gaseous HfHCl (name: chlorohydridohafnium) was studied in ωB97M-V//ωB97X-D3(BJ) (remark: spin-contaminated), where its proportion of Hf 6s character in the vertically ionised molecular orbital equals 47 %, its proportion of Hf 5d character in the vertically ionised molecular orbital equals 43 %, its fraction of the vertically ionized orbital outside the occupied free-atom shells equals 7 % and its √⟨r²⟩ of the orbital emptied upon vertical ionization equals 1.7 Å.
Within ωB97X-D3(BJ), gaseous Ir(C5Me5)(CO) (name: carbonyl(pentamethylcyclopentadienyl)iridium) (remark: a ground state's spin is unsure) is found to have a zero point energy (ZPE) of 6.307 eV.
the I2 stacking fault on (0001) in a random wurtzite Ga0.75Sc0.25N alloy (without segregation) was studied in r2SCAN, where its expansion normal to the fault plane equals 0.078 Å.
Within HSE06 on r2SCAN geometries, an In atom (neighbours O at 2.17, 2.23, 2.23, 2.26, 2.27, 2.28 and 2.42 Å; nearest metal Ga at 3.07 Å; 4.16 Å from the defect) at an O vacancy (charge +1; the missing O was bonded to 1 In, 1 Ga and 1 Zn; nearest metals Zn at 1.8 Å, In at 1.9 Å, Ga at 2.4 Å, Zn at 3.0 Å and In at 3.3 Å) in amorphous oxide with a metal composition of In:Ga:Zn = 2:1:2 (remark: a learned potential made the glass; this form is never the stable one in HSE06) is found to have a s-orbital spin population in the atom's PAW sphere of 0.002 electrons, an α minus β p-electron population in the atom's PAW sphere of 0.001 electrons and a l = 2 spin population in the atom's PAW augmentation sphere of 0.000 electrons.
gaseous Ta(NH2)3 (name: triamidotantalum) was studied in ωB97M-V//ωB97X-D3(BJ) (remark: not checked against measurements; more diffuse functions might bind the anion more; the ion is at best metastable), where its adiabatic electron affinity EA_ad equals -0.11 eV.
ferroelectric t-BaTiO₃(001) (P4mm) between (001)-oriented gold plates with no voltage across them (16 cation planes thick, ending in TiO2 below and BaO above, fcc Au strained to fit the film, abrupt single-domain model, polarized toward the top interface, reached by spontaneous reversal from the opposite polarity, planes counted from the interface that the polarization points away from) was studied in r2SCAN+rVV10 (remark: not checked against measurements), where its average cation Bader charge in cation layer 7 equals 2.30 e, its average cation Bader charge in cation layer 8 equals 1.56 e, its average cation Bader charge in cation layer 9 equals 2.30 e, its average cation Bader charge in cation layer 10 equals 1.56 e, its average cation Bader charge in cation layer 11 equals 2.30 e and its average cation Bader charge in cation layer 12 equals 1.56 e.
The 24 In atoms in amorphous InGaZnO₄ with a low mass density of 5.24 g cm⁻³ (defect-free, quenched sample 5) was studied in LAK on r2SCAN geometries (remark: such values missed their lab check, which had only other elements; a learned potential made the glass), where its mean absolute ¹¹⁵In quadrupolar coupling constant C_Q over all sites equals 216 MHz, its average absolute ¹¹⁵In NQCC (C_Q) across the 17 sites bonded to 5 O atoms equals 206 MHz and its average absolute ¹¹⁵In NQCC (C_Q) across the 6 sites bonded to 6 O atoms equals 231 MHz.
Within HISS, an O vacancy with added H and F near the interface of amorphous Al2O3 on amorphous InGaZnO4 (6.4 Å into the amorphous InGaZnO4 from interface 1) (remark: one site in one model; the defect moves or rebonds away from this site; a lower structure may be missing; not checked against measurements) is found to have a binding energy (positive if bound) relative to a free H atom and a free F atom (charge +2 before and after) of 7.04 eV, a binding energy (positive if bound) relative to a free H atom and a free F atom (Fermi level at the VBM of amorphous InGaZnO4) of 7.04 eV and a binding energy (positive if bound) relative to a free H atom and a free F atom (Fermi level at mid-gap of amorphous InGaZnO4) of 7.04 eV.
A Ga atom (bonded to 4 O; 3.85 Å from the defect) at interstitial H (charge +1; as a hydroxyl; nearest metals In at 2.6 Å, Ga at 2.6 Å, In at 2.8 Å, In at 3.1 Å and In at 3.1 Å) in amorphous oxide with a metal composition of In:Ga:Zn = 3:2:1 was studied in HSE06 on r2SCAN geometries (remark: such values missed their lab check; a learned potential made the glass; includes a lasting rearrangement of the glass), where its ⁷¹Ga QCC (C_Q) equals 32.8 MHz.
Within B2GP-PLYP-D3(BJ)//ωB97X-D3(BJ), gaseous IrCp(py) (name: (cyclopentadienyl)(pyridine)iridium) (remark: not checked against measurements) is found to have an ionisation energy (vertical) of 7.42 eV and a first adiabatic ionization energy (cation relaxes to a rearranged structure) of 6.75 eV.
the aqueous cleavage of the Si-H bond of Si(OSiH3)3-H (a cluster model of silicon's native oxide) by water (helped by HF) (3 further explicit waters, etchant at 1 mol/L, associative path) was studied in ωB97M-V/SMD//B3LYP-D4 (remark: this method missed its lab check), where its ΔG‡(25 °C, largest rise from reactants or any earlier minimum) equals 114.8 kJ/mol, its log10 of the Eyring rate constant per bond (s⁻¹) at 25 °C and 1 M etchant equals -7.3 and its log_10 of the per-bond second-order Eyring rate constant (M⁻¹ s⁻¹) at 25 °C in the dilute limit equals -7.3.
Mo on Al's site in wurtzite AlN (P63mc) (in the growth that favours it most, with chemical potentials relative to the elements of 0 eV for Mo and -2.17 eV for Al) was studied in r2SCAN with HSE06 band edges (remark: not checked against measurements), where its E_f(q = +2, E_F = E_VBM) equals -2.14 eV, its E_f(q = +1, E_F = E_VBM) equals -0.34 eV, its E_f(q = 0, E_F = E_VBM) equals 3.60 eV, its E_f(q = -1, E_F = E_VBM) equals 8.03 eV, its E_f(q = -2, E_F = E_VBM) equals 13.19 eV and its defect formation energy E^f for a mid-gap Fermi level equals 2.46 eV.
Within r2SCAN+rVV10, single Ga atom on freestanding pristine monolayer TiS₂ in the 1T phase (where it lands) (remark: this method missed its lab check) is found to have an out-of-plane distance from the centre plane of the sheet of 3.14 Å.
Within PBEsol, Ir₄Ba₃Ge₁₆ (I4/mmm) (r2SCAN structure) is found to have a resistivity–mean free path product for transport along a, constant-λ approximation of 21.0 ×10⁻¹⁶ Ω m², a (ρ₀λ)_c, constant mean free path of 32.7 ×10⁻¹⁶ Ω m² and a product of bulk resistivity and electron mean free path ρ_0λ (constant λ, conductivity averaged over directions) of 23.9 ×10⁻¹⁶ Ω m².
single Bi atom on freestanding graphene with a V3 defect was studied in r2SCAN+rVV10 (remark: this method missed its lab check), where its E_b at the lowest-energy site, relative to the free atom (positive = bound) equals 4.24 eV, its energy at the top of the pass-through barrier, relative to the atom far from the sheet equals -1.62 eV, its energy at the most stable site relative to bulk Bi equals -1.69 eV, its energy of the penetration transition state referenced to bulk Bi equals 0.93 eV, its most favorable site energy, adatom on the perfect sheet as reference equals -4.06 eV and its energy change from an adatom on the pristine sheet to the transition state for crossing the sheet equals -1.44 eV.
Within optB88-vdW//rev-vdW-DF2, a (101) slab of Ni₂Si (Pnma) (outer planes as cut: Ni/Ni/Si/Ni at depths of 0.0/0.1/0.3/0.6 Å, axes: 5.0 × 3.7 × 7.0 Å) (remark: not checked against measurements) is found to have a surface energy γ (at mid-range chemical potentials) of 2.53 J m⁻².
Cl at the C position complexed with the C vacancy in 4H-SiC (4H polytype, charge +2, spin 1/2, on the quasi-cubic site of C and the quasi-cubic site of C, about C1 symmetry, nucleus: Si with 4 C at 1.88 to 1.89 Å, 6.25 Å from the atom with the most spin) was studied in PBEsol on HSE06 geometries (remark: the isotropic part lacks core polarization), where its Fermi-contact hyperfine coupling a for silicon-29 equals -14.8 MHz and its axial component b of the ²⁹Si hyperfine tensor (A∥ = a + 2b) equals -2.27 MHz.
Within r2SCAN+rVV10, an isolated slab with 8 metal-atom layers built from bulk ferroelectric Pca21 HfO₂ in the (011) orientation (polar axis c, with 1 H2O taken up on each face and 1 × (H⁺ taken off on the positive face and H⁺ added on the negative face) per 37 Å² cell) (remark: not checked against measurements) is found to have an avg. cation Bader charge, cation layer no. 1 from positive polar face of 2.61 e, an avg. cation Bader charge, cation layer no. 2 from positive polar face of 2.64 e, an avg. cation Bader charge, cation layer no. 3 from positive polar face of 2.66 e, an avg. cation Bader charge, cation layer no. 4 from positive polar face of 2.66 e, an avg. cation Bader charge, cation layer no. 5 from positive polar face of 2.66 e and an avg. cation Bader charge, cation layer no. 6 from positive polar face of 2.66 e.
GeH4 adsorbed on Cl-capped silicon (100)-(2×1) surface, one Cl on each atom of the dimers (1.18 nm² cell) was studied in HSE06-D3(BJ)//r2SCAN+rVV10 (remark: not checked against measurements), where its adsorption energy of the intact molecule, negative when bound equals -0.18 eV.
a pair of neutral I and Ta atoms in vacuum (lowest electronic state found, head-on collision, by centre-of-mass energy) was studied in scalar-relativistic CCSD(T) (remark: not checked against measurements; lacks spin-orbit coupling, which matters here), where its classical turning point at 10 eV equals 1.794 Å, its classical turning point at 30 eV equals 1.568 Å, its classical turning point at 100 eV equals 1.271 Å and its classical turning point at 300 eV equals 1.003 Å.
Within r2SCAN+rVV10, Mg-Zr co-doped wurtzite AlN with 16.7% Mg and 16.7% Zr on the cation sites ((0001) film at 0% biaxial strain, one quasi-random Al32Mg8Zr8N48 cell) is found to have an average AIM (Bader) charge of Al of 2.49 e, an average AIM (Bader) charge of Mg of 1.69 e, an average AIM (Bader) charge of Zr of 2.29 e and an average AIM (Bader) charge of N of -2.33 e.
the oxidation of the Ge–Si linkage in the SiGe model compound GeH₂(SiH₃)–SiH₃ with AcOOH in H2O (3 further explicit waters, etchant at 1 mol/L, one-step oxidation) was studied in B3LYP-D4/C-PCM (remark: this method missed its lab check; ωB97M-V's barriers for Ge and SiGe are far above those from measured etch rates), where its rise in G at 25 °C evaluated between the same two points as the ωB97M-V barrier equals 104.7 kJ/mol.
The band of the N-H stretch of hydrogen-bonded NH bonded to two Si (2 modes per cell) at the reacting site after the step N-H* + SiMe2(NMe2)2 → N-SiMe(NMe2)2* + CH4 on β-Si₃N₄(0001) with 6.0 NH₂/nm² and 6.0 NH/nm² (1.5 nm² cell) was studied in r2SCAN+rVV10 (remark: not checked against measurements; the product may have lower forms), where its I_IR per cell (E ⊥ surface) equals 41 km/mol.
Within r2SCAN, an O atom (neighbours Zn at 1.89 Å (which has 4 O), Zn at 1.92 Å (4 O), Zn at 1.94 Å (4 O); 2.44 Å from the defect) at interstitial H (charge -1; as H on metal; nearest metals Zn at 1.7 Å, Zn at 1.8 Å, Zn at 2.4 Å, Zn at 2.6 Å and Zn at 2.6 Å) in amorphous oxide with a metal composition of In:Ga:Zn = 1:1:4 (remark: not checked against measurements; a learned potential made the glass; usually not the lowest form at this charge; without the cell's charged background, about 0.2 eV higher per unit of positive charge; with the core hole its sign may differ) is found to have a ΔE_B(O 1s, initial state) with respect to the pristine-film O average of -0.59 eV and a change in the atom's initial-state O 1s binding energy on introducing the defect of -0.70 eV.